First-principles data

[SevenNet-l3i5 (machine-learned potential)] Ag2GeSiSe4 (Fmm2): lowest zone-center optical phonon frequency (negative if imaginary) = 25.95 cm-1
[HSE06] Al2InCo3 (P4/mmm, No. 123): lowest zone-center optical phonon frequency (negative if imaginary) = 119.8 cm-1
[HSE06] Cu3Au-type SnNi3: lowest zone-center optical phonon frequency (negative if imaginary) = 144.2 cm-1
[PET-MAD-S 1.6 (machine-learned potential)] ZrAuCu4 (F-43m), +1.6% biaxial strain in the (111) plane, other dimensions held: lowest zone-center optical phonon frequency (negative if imaginary) = 96.97 cm-1
[vdW-DF2] aluminium chloride (AlCl3) (R-3, No. 148): lowest zone-center optical phonon frequency (negative if imaginary) = 111.0 cm-1
[rigid-ion Morse (force field)] Sr3BaO4 (Pm-3m, No. 221), +2% biaxial strain in the (001) plane, other dimensions held: lowest zone-center optical phonon frequency (negative if imaginary) = 77.58 cm-1
[HSE06] FeNb5 (P4/mmm, No. 123), +0.8% biaxial strain in the (001) plane: lowest zone-center optical phonon frequency (negative if imaginary) = 35.62 cm-1
[PBEsol] Au5PtCr2 (I4/mmm, No. 139): lowest zone-center optical phonon frequency (negative if imaginary) = 61.35 cm-1
[PBEsol] AlPS3Se (P1, No. 1), +1.6% biaxial strain in the (001) plane, other dimensions held: lowest zone-center optical phonon frequency (negative if imaginary) = 73.05 cm-1, direction-averaged optical dielectric constant = 5.659, orientationally averaged refractive index in the long-wavelength limit = 2.379
[r2SCAN+D3(BJ)] BeCsBrCl2 (Cc, No. 9), +2.4% uniaxial strain along [100]: lowest zone-center optical phonon frequency (negative if imaginary) = 36.35 cm-1, direction-averaged optical dielectric constant = 2.654, orientationally averaged refractive index in the long-wavelength limit = 1.629
[HSE06] Ga2In2NSb3 (P3m1, No. 156): lowest zone-center optical phonon frequency (negative if imaginary) = 26.81 cm-1
[HSE06] Ta6CN2 (P-31m, No. 162): lowest zone-center optical phonon frequency (negative if imaginary) = 126.1 cm-1
[SevenNet-0 (machine-learned potential)] CuNiMo (P-6m2, No. 187): lowest zone-center optical phonon frequency (negative if imaginary) = 30.60 cm-1
[r2SCAN+D3(BJ)] indium monosulfide (InS) (R-3m, No. 166): lowest zone-center optical phonon frequency (negative if imaginary) = 48.09 cm-1
[PET-MAD-S 1.6 (machine-learned potential)] AuCa2 (Cmce, No. 64) (remark: doubtful: it relaxed to a cell whose proportions differ from the given one's by over 8%): lowest zone-center optical phonon frequency (negative if imaginary) = -39.13 cm-1
[PBEsol] Ga4InPAs4 (R3m, No. 160), at 2 GPa: lowest zone-center optical phonon frequency (negative if imaginary) = 35.11 cm-1
[r²SCAN] magnesium telluride (MgTe) (R3m, No. 160) (remark: doubtful: two programs disagree under PBEsol): lowest zone-center optical phonon frequency (negative if imaginary) = 37.70 cm-1
[HISS] ScCaBa2Sb2 (P-4m2, No. 115): lowest zone-center optical phonon frequency (negative if imaginary) = 48.41 cm-1
[PBEsol] NiFeP (P-62m, No. 189), +5.4% shear strain between [11-20] and [0001]: lowest zone-center optical phonon frequency (negative if imaginary) = 115.4 cm-1
[rVV10] Ti2SnSe6 (R-3, No. 148): lowest zone-center optical phonon frequency (negative if imaginary) = 45.14 cm-1
[r²SCAN] La6SbPSe4 (C2/m, No. 12): lowest zone-center optical phonon frequency (negative if imaginary) = 75.73 cm-1
[r²SCAN] calcium orthostannate (Ca2SnO4) (Pbam, No. 55), +3% biaxial strain in the (001) plane, other dimensions held: lowest zone-center optical phonon frequency (negative if imaginary) = 101.0 cm-1
[r²SCAN] Zn4Mg2S2TeSe3 (C2, No. 5): lowest zone-center optical phonon frequency (negative if imaginary) = 61.97 cm-1, direction-averaged optical dielectric constant = 5.586, orientationally averaged refractive index in the long-wavelength limit = 2.364
[PET-OMAD-S (machine-learned potential)] CsLiZnTe2 (I-4m2): lowest zone-center optical phonon frequency (negative if imaginary) = 54.42 cm-1
[r²SCAN] BeCdSeTe (Pmm2, No. 25): lowest zone-center optical phonon frequency (negative if imaginary) = 67.16 cm-1, mean phonon thermal conductivity κph at a temperature of 300 K = 8.562 W/(m·K), average κL at 300 K (isotopically pure) = 8.838 W/(m·K)
[r²SCAN] wurtzite CdSe (P63mc), +2% biaxial strain in the (10-10) plane: lowest zone-center optical phonon frequency (negative if imaginary) = 35.41 cm-1
[r²SCAN] Cs4Cu3Ag (Pmm2), +1% biaxial strain in the (001) plane: lowest zone-center optical phonon frequency (negative if imaginary) = 14.00 cm-1
[PBEsol] K2RbCsI4 (P2/m, No. 10), at 2 GPa: lowest zone-center optical phonon frequency (negative if imaginary) = 15.93 cm-1, direction-averaged optical dielectric constant = 3.163, orientationally averaged refractive index in the long-wavelength limit = 1.779
[PET-OMat-S (machine-learned potential)] Sr2AgAuO4 (C2/m), +1% biaxial strain in the (100) plane: lowest zone-center optical phonon frequency (negative if imaginary) = 53.92 cm-1
[rVV10] Ge4S5Se3 (Pm): lowest zone-center optical phonon frequency (negative if imaginary) = 27.56 cm-1
[PET-OMat-S (machine-learned potential)] Zn4SeTe3 (R3m, No. 160): lowest zone-center optical phonon frequency (negative if imaginary) = 31.30 cm-1
[HISS] CaF2-type nickel disilicide, -1.5% biaxial strain in the (110) plane: lowest zone-center optical phonon frequency (negative if imaginary) = 321.2 cm-1